* bare amorphous HfO2, surface Hf atom (bonded to 5 O, and to Cl of the adsorbate; 1.9 Å below the adsorbate-free surface's top heavy atom) beside reacted HfCl4 (split into Cl3Hf (on Hf and O) and Cl (on Hf)), coverage 0.84 per nm²: HSE06 ΔSCF on r2SCAN+rVV10 geometries (remark: its lab check passed, but had no case like this; one small patch, and a learned potential made the glass; other products may be lower; less sure for a transition metal in a compound) ΔBE(Hf 4f7/2) vs. the substrate peak -0.17 eV